Formula	System	Functional	Remark	Result
the aqueous cleavage of the Ti-N bond of Ti(NH2)3-NHTi(NH2)3 (a cluster model of a nitrogen-rich nitride of Ti) by HCl	3 further explicit waters, etchant at 1 mol/L, its parts already together, direct path with no adduct	PBE0-D3(BJ)/SMD//B3LYP-D4	this method missed its lab check; the metal has fewer neighbors than in many solids, so may react far more easily than its film; the metal may hold too few waters; ωB97M-V's barriers on metals are below measured ones; forms with a further bridge, which can be much lower, were left out	activation free energy at 25 °C (largest rise from the reactants or any earlier minimum) 49.0 kJ/mol; base-10 logarithm of the per-bond Eyring rate in s⁻¹ at 25 °C and a pre-associated etchant concentration of 1 mol L⁻¹ 4.2
the aqueous cleavage of the Si-Si bond of Si(OH)3-SiH3 (a cluster model of silicon) by F⁻ with NH4⁺	3 further explicit waters, etchant at 1 mol/L, its parts already together, an alternative to the lowest path found, associative path	LC-ωPBE-D3(BJ)/SMD//B3LYP-D4	this method missed its lab check	activation free energy at 25 °C (largest rise from the reactants or any earlier minimum) 79.8 kJ/mol
the aqueous cleavage of the Ge-Si bond of Ge(SiH3)(OH)2-SiH3 (a cluster model of SiGe) by HF2⁻	2 further explicit waters, etchant at 1 mol/L, an alternative to the lowest path found, associative path	LC-ωPBE-D3(BJ)/SMD//B3LYP-D4	this method missed its lab check; ωB97M-V's barriers for Ge and SiGe are far above those from measured etch rates	activation free energy at 25 °C (largest rise from the reactants or any earlier minimum) 147.0 kJ/mol
Si(OH)₃-OH(aq) hydrolysis via Si–O scission	3 further explicit waters, in pure water, associative path	DLPNO-CCSD(T)/CBS//B3LYP-D4 plus ωB97M-V/SMD solvation	this method missed its lab check	activation free energy at 25 °C (largest rise from the reactants or any earlier minimum) 101.2 kJ/mol; decadic logarithm of the Eyring–Polanyi rate per bond in s⁻¹ at 25 °C in neat water -4.9